Calculated properties

We ran B2GP-PLYP-D3(BJ)//ωB97X-D3(BJ) on the gas-phase dissociative ionization e⁻ + TiCl3(hmds) → TiCl2(hmds)⁺ (rearranged) + Cl + 2 e⁻ (hmds: bis(trimethylsilyl)amido) (remark: not checked against measurements) and found that its thermodynamic energy threshold E$_{thr}$ at 0 K is 10.47 eV. We ran CCSD(T)//ωB97X-D3(BJ) on the gas-phase dissociative ionization e⁻ + AlH(NiPr2) → Al(NiPr2) + H⁺ + 2 e⁻ (remark: not checked against measurements) and found that its thermodynamic energy threshold E$_{thr}$ at 0 K is 15.35 eV. We ran ωB97M-V//ωB97X-D3(BJ) on the gas-phase ion-pair formation e⁻ + W(CO)5(SMe2) → W(CO)4(SMe2)⁻ + CO⁺ + e⁻ (remark: not checked against measurements) and found that its thermodynamic energy threshold E$_{thr}$ at 0 K is 14.61 eV. When the gas-phase dissociative ionization e⁻ + SiMe2F(NHSiMe3) → SiMeF(NHSiMe3)⁺ + CH3 + 2 e⁻ is calculated with CCSD(T)//ωB97X-D3(BJ) (remark: not checked against measurements), the thermodynamic energy threshold E$_{thr}$ at 0 K is 10.08 eV. We ran B2GP-PLYP-D3(BJ)//ωB97X-D3(BJ) on the gas-phase dissociative electron attachment e⁻ + P(SiMe3)Cl2 → PCl2 + SiMe3⁻ (remark: not checked against measurements) and found that its thermodynamic energy threshold E$_{thr}$ at 0 K is 2.13 eV. When the gas-phase dissociative electron attachment e⁻ + SeH(NHtBu) → Se(NHtBu)⁻ + H is calculated with PBE0-D3(BJ)//ωB97X-D3(BJ) (remark: not checked against measurements), the thermodynamic energy threshold E$_{thr}$ at 0 K is 1.35 eV. When the gas-phase dissociative ionization e⁻ + Sn(tBu)(NMe2) → Sn(tBu) + NMe2⁺ (rearranged) + 2 e⁻ is calculated with B2GP-PLYP-D3(BJ)//ωB97X-D3(BJ) (remark: not checked against measurements), the thermodynamic energy threshold E$_{thr}$ at 0 K is 8.45 eV. When the gas-phase dissociative electron attachment e⁻ + GeMe3(NiPr2) → GeMe3⁻ + NiPr2 is calculated with r2SCAN-D4//ωB97X-D3(BJ) (remark: not checked against measurements), the thermodynamic energy threshold E$_{thr}$ at 0 K is 1.65 eV.